[harmonic transition-state theory on RPBE//rev-vdW-DF2] loss of one H atom from adsorbed CH3CH2I to the Rh(111) surface, leaving CH3CHI* and H*, at a chlorine precoverage of 6.0 atoms per nm², simulation cell of 1.01 nm² in the surface plane (remark: any barrier to entering the layer is left out): log10 γ (reaction probability per gas-phase collision with the surface, no blocking by the layer, 300 °C) = -16.8
[RPBE//r²SCAN+rVV10] bare monoclinic HfO2(-111), reaction H2 → H* + H* (dissociative adsorption), 1.31 nm² cell (remark: r2SCAN+rVV10 missed its lab check on barriers): activation energy from the adsorbed state = 0.87 eV, ΔE‡ relative to separated reactants = 0.91 eV, reverse barrier height = 0.37 eV, overall Ea (max. rise from any state to a later state) = 0.91 eV
[r²SCAN+rVV10//rev-vdW-DF2] atomic F adsorbed on Si-terminated NbSi2(10-12) precovered with 5.2 Cl per nm², 1.53 nm² cell (remark: the same calculation in rev-vdW-DF2 missed its lab check on clean surfaces): chemisorption or physisorption energy (negative if bound) = -5.13 eV, change in adsorption energy relative to the clean surface (positive = weaker binding) = -0.05 eV
[ωB97M-V/C-PCM//B3LYP-D4] neutral aqueous hydrolysis of SiF3–NHSi(CH3)3 (a cluster mimicking SiCN) at the Si–N bond, associative pathway in pure water, 3 extra explicit H2O (remark: this method missed its lab check; rough, as its top isn't a saddle; ωB97M-V's Si-N barriers are far below those from measured etch rates): maximum Gibbs energy rise from the reactants or any minimum to a later transition state at 25 °C = 37.2 kJ mol⁻¹, per-bond log10 TST rate (rate in s⁻¹) in water alone at T = 25 °C = 6.3
[r2SCAN meta-GGA] antipolar Pbca phase of Hf0.5Zr0.5O2 with Sc and V substituted on 9.38% and 9.38% of the cation sites, respectively, unstressed, disorder represented by a single Hf13Zr13Sc3V3O64 quasirandom cell (remark: not checked against measurements): shortest cell edge in the pseudocubic setting = 4.983 Å, intermediate edge length of the pseudocubic cell = 5.054 Å, max(apc, bpc, cpc) = 5.215 Å
[ωB97M-V/SMD//B3LYP-D4] aqueous cleavage of the Sn-O bond of Sn(OH)3-OIn(OH)2(H2O) (a cluster model of an oxide of In, Ga, Zn or Sn, such as IGZO or ITO) by F⁻, 3 additional explicit waters, etchant concentration 1 mol/L, via initial coordination of the entering group to the metal (remark: this method missed its lab check; the metal has fewer neighbors than in many solids, so may react far more easily than its film; the metal may hold too few waters; ωB97M-V's barriers on metals are below measured ones; forms with a further bridge, which can be much lower, were left out): gas-phase electronic term ΔE‡_gas of the Gibbs energy of activation at 25 °C = -6.5 kJ mol⁻¹, implicit solvation contribution to the free energy barrier at 25 °C = 51.3 kJ mol⁻¹, zero-point energy contribution to the Gibbs free energy of activation at 25 °C = 5.9 kJ mol⁻¹, thermal enthalpy contribution to ΔG‡ at 25 °C = -5.9 kJ mol⁻¹, -TΔS term in the Gibbs free energy barrier at 25 °C = 12.2 kJ mol⁻¹
[harmonic transition-state theory on RPBE//rev-vdW-DF2] Al(CH3CH(CH2)CH3)F* → Al(CH3CH(CH2)CH3)* + F* on the Al/Ru-terminated RuAl(110) surface: log10(kf/s⁻¹) at 200 °C = 9.7, log10(kf/s⁻¹) at 300 °C = 10.5, log10(kf/s⁻¹) at 400 °C = 11.1, log10 of the reverse rate coefficient in s⁻¹ per surface site at 300 °C, for unit coverages of the reacting species = 13.1
[r2SCAN meta-GGA] layered hexagonal AlN co-doped with 16.7 cat% Mg and 16.7 cat% Si, held flat, wz (0001) in-plane lattice, ε∥ = +1%, 1 SQS, Al32Mg8Si8N48 (remark: not checked against measurements): energy relative to the wz film = 371.8 meV per formula unit
[PBEsol ΔSCF on r²SCAN+rVV10 geometries] bare NiSi(010), in the setting Pnma, whose b is the shortest axis, surface Ni atom (bonded to 4 Si, and to Cl of the adsorbate; 0.2 Å above the adsorbate-free surface's top heavy atom) beside intact adsorbed InCl3, coverage 0.89 per nm² (remark: its lab check passed, but had no case like this; the thin slab distorts; the surface is metastable, as it has a lower form; partly dissociated, with a bond stretched by over 18%; its calibration, in a metal, may not carry over; at best metastable, as a reacted form is lower): Ni 2p3/2 BE (vs. EF, one-point calibration to experiment) = 852.88 eV
[ωB97M-V/C-PCM//B3LYP-D4] the aqueous cleavage of the Mo-O bond of MoO2(OH)-OMoO2OH (a cluster model of MoO3) by acid hydrolysis with H3O⁺, no further explicit waters, etchant at 1 mol/L, hydrolysis (remark: this method missed its lab check; includes the metal's uptake of water; the metal may hold too few waters; with so few waters the separated reactants lie too high, so the etchant seems too reactive; forms with a further bridge, which can be much lower, were left out): complexation free energy at 25 °C (reactant complex minus separated reactants) = 15.1 kJ mol⁻¹, relative free energy of the product complex (PC) at 25 °C, with the sum of the isolated reactants set to zero = 79.5 kJ mol⁻¹
[HSE06 on r²SCAN geometries] amorphous In2O3, O atom (bonded to 3 In; 3.83 Å from the defect) at an O vacancy with one H 2.1 Å away (charge -1; as H on metal; the missing O was bonded to 3 In; the metals nearest to the vacant site are In at 1.6 Å, In at 1.8 Å, In at 2.1 Å, In at 3.6 Å and In at 3.8 Å) (remark: such values missed their lab check; a learned potential made the glass; it may ionize in a larger cell; metals trap two of the electrons, and in HSE06 such forms are almost never as stable as charge +1): ¹⁷O quadrupole coupling C_Q (eQV_zz/h) = 5.10 MHz
[r2SCAN meta-GGA] GaP, phosphorus vacancy defect complexed with a cadmium-on-gallium substitution, charge 0, atom: Cd with 3 P at 2.65 to 2.66 Å and 3 Ga at 3.12 to 3.28 Å, part of the defect: ground-state Bader charge of Cd = 0.37 e
[r²SCAN+rVV10] bilayer of GaSe-type Ga2SSe (S-Ga-Ga-Se from the bottom) in AbbA BccB stacking, site order: bottom to top, uppercase = anion (remark: not checked against measurements): E_VBM relative to the top-surface vacuum level, at k = Γ + 0.17(K − Γ) = -5.740 eV, wavefunction weight on layer 1 from the bottom at the valence band edge Ev = 64 %, wavefunction weight on layer 2 from the bottom at the valence band edge Ev = 36 %, E_CBM(M) − E_vac (top side) = -3.619 eV, layer 1 character of the conduction-band minimum (bottom layer = 1) = 18 %, layer 2 character of the conduction-band minimum (bottom layer = 1) = 82 %
[LAK on r²SCAN geometries] amorphous phase of InGaZnO4 (3 K/ps quench), O atom (bonded to 2 In and 1 Zn; to 3 In and 1 Zn without the defect; 3.69 Å from the defect) at an O vacancy holding one H (charge -1; as H on metal; the missing O was bonded to 2 In and 2 Zn; nearest metals In at 1.7 Å, Zn at 1.9 Å, In at 2.1 Å, Zn at 2.4 Å and Ga at 3.4 Å) (remark: such values missed their lab check; a learned potential made the glass; it may ionize in a larger cell; metals trap two of the electrons, and in HSE06 such forms are almost never as stable as charge +1): ¹⁷O quadrupole coupling C_Q (eQV_zz/h) = 4.36 MHz
[LAK on r²SCAN geometries] amorphous ternary oxide containing indium and zinc in a mole ratio of 1 to 3, O atom (bonded to 1 In and 3 Zn; 3.05 Å from the defect) at an O vacancy (charge +2; the missing O was bonded to 1 In and 3 Zn; nearest metals Zn at 2.2 Å, Zn at 2.4 Å, Zn at 2.4 Å, In at 2.6 Å and Zn at 3.1 Å) (remark: such values missed their lab check; a learned potential made the glass): ¹⁷O quadrupole coupling C_Q (eQV_zz/h) = 2.82 MHz
[ωB97M-V/C-PCM//B3LYP-D4] Ge–Si bond cleavage in GeH2(SiH3)-SiH3 (a cluster model of SiGe) by HF in aqueous solution, microsolvated by 2 additional H2O, c(etchant) = 1 mol/L, direct path without an adduct (remark: this method missed its lab check): complexation free energy at 25 °C (reactant complex minus separated reactants) = 40.7 kJ mol⁻¹, ΔG‡ relative to separated reactants (Ge–F forming, Ge–Si breaking, 3 H transfers, 25 °C) = 210.2 kJ mol⁻¹, relative free energy of the product complex (PC) at 25 °C, with the sum of the isolated reactants set to zero = 19.4 kJ mol⁻¹
[HSE06 on r²SCAN geometries] amorphous InGaZnO_x (In/Ga/Zn molar ratio 1/4/1), O atom (bonded to 2 Ga and 1 Zn at 1.83 to 1.96 Å), pristine structure from quench run 3 (remark: such values missed their lab check; a learned potential made the glass): ¹⁷O quadrupole coupling C_Q (eQV_zz/h) = 5.64 MHz
[binary-encounter-Bethe (BEB) theory on Hartree-Fock orbitals with an ωB97M-V threshold] gaseous AlCl2(NEtMe), name: dichloro(ethylmethylamido)aluminium (remark: this method missed its lab check): maximum total EI cross section = 18.6 Å²
[binary-encounter-Bethe (BEB) theory on G0W0 levels//ωB97X-D3(BJ)] gaseous CuI, name: copper monoiodide (remark: not checked against measurements): electron-impact TICS at 10 eV = 0.338 Å², electron-impact TICS at 12 eV = 1.19 Å², electron-impact TICS at 15 eV = 2.57 Å², electron-impact TICS at 20 eV = 4.31 Å², electron-impact TICS at 30 eV = 6.63 Å², electron-impact TICS at 50 eV = 8.40 Å²
[harmonic transition-state theory on r²SCAN+rVV10//rev-vdW-DF2] CH3CH2I* dissociating to C2H5* + I* on Ru(0001) at 1.9 chd/nm², 1.59 nm² cell, chd: 1,3-cyclohexadiene (remark: the same calculation in rev-vdW-DF2 missed its lab check on clean surfaces' barriers; any barrier to entering the layer is left out; further bonds break past the saddle): log10 γ (reaction probability per gas-phase collision with the surface, no blocking by the layer, 300 °C) = 0.0
[r2SCAN meta-GGA] Re [P6_3/mmc], palladium substitutional: net Bader charge of palladium = -0.52 e, μ(Pd) = 0 Bohr magnetons, relaxation volume ΔV_rel = -0.6 Å3, minimum Pd-Re distance = 2.74 Å
[r2SCAN meta-GGA] amorphous ternary oxide containing gallium and zinc in a mole ratio of 1 to 1, O atom (bonded to 2 Ga and 1 Zn; 2.53 Å from the defect) at interstitial H (charge +1; as a hydroxyl; nearest metals Zn at 2.3 Å, Ga at 2.3 Å, Zn at 2.4 Å, Ga at 2.6 Å and Ga at 2.6 Å) (remark: not checked against measurements; a learned potential made the glass; without the cell's charged background, about 0.2 eV higher per unit of positive charge; with the core hole its sign may differ): O 1s binding energy shift without final-state effects, relative to the O average in the defect-free film = -0.22 eV, initial-state O 1s core-level shift (CLS) from the same atom's binding energy in the pristine structure = -0.09 eV
[r2SCAN meta-GGA] 3C-SiC, calcium-on-carbon substitution, defect charge +2, Ca relaxes away from the ideal site: distance r(Ca–Si) to the 2 nearest Si atoms adjacent to Ca or to its site before relaxation = 2.42 Å, Ca–Si bond-stretching force constant k (2 closest Si among the neighbours of Ca and of its original site) = 11.2 eV/Å², distance r(Ca–C) to the 4 nearest C atoms adjacent to Ca or to its site before relaxation = 2.53 Å, Ca–C bond-stretching force constant k (4 closest C among the neighbours of Ca and of its original site) = 2.2 eV/Å², distance r(Ca–Si) to the 3rd–4th nearest Si (counting atoms neighbouring Ca or its initial position) = 2.74 Å, radial force constant for the 3rd to 4th shortest Ca–Si contacts (counting Si atoms neighbouring Ca or its unrelaxed site) = 5.9 eV/Å²
[PBE0-D3(BJ)//ωB97X-D3(BJ)] gas-phase dissociative electron attachment e⁻ + HfH(NMe2)2 → HfH(NMe2)⁻ + NMe2 (remark: not checked against measurements): thermodynamic threshold (T = 0 K) = 3.77 eV